DFT results

Q: What does HSE06 give for substitutional indium on the hafnium site complexed with substitutional tantalum on the hafnium site in monoclinic hafnium oxide [No. 14] (charge +1, spin 1/2, about C1 symmetry, nucleus: Hf with 7 O at 2.03 to 2.20 Å, 2.14 Å from the atom with the most spin) (remark: the isotropic part lacks core polarization)?
A: The hafnium-177 hyperfine interaction tensor eigenvalue closest to zero is -17.4 MHz, the intermediate-magnitude principal value of the ¹⁷⁷Hf hyperfine tensor is -18.6 MHz and the ¹⁷⁷Hf principal hyperfine coupling constant (largest in magnitude) is -20.3 MHz.